First-principles data

| Compound | Space group | Method | Calculated energy gap [eV] |
|---|---|---|---|
| InAuCu4 | C2/m | LAK | 0.0 |